DFT results

α-cristobalite SiO2(101) surface with 4.9 single silanol groups per nm², band of the O-H stretch of hydrogen-bonded OH bonded to Si (one mode per cell) at the reacting site after the step O-H* + Hf(MeCp)2Me(OMe) → O-Hf(MeCp)Me(OMe)* + MeCpH, 1.6 nm² cell; r2SCAN+rVV10 (remark: not checked against measurements; the product may have lower forms); IR band intensity per simulation cell (electric field along the surface normal): 310 km/mol